Computed values

alpha-ZrSi (Pnma), (001) surface, 10.6 Å film / DFT-r2SCAN / density of states within about 0.2 eV of the Fermi energy: 0.639 states/eV per atom
rhombohedral nickel(II) oxide (R-3m), Au on the Ni site, 1-in-14 replacement / PW91 / calculated electronic gap between occupied and empty levels: 0.000 eV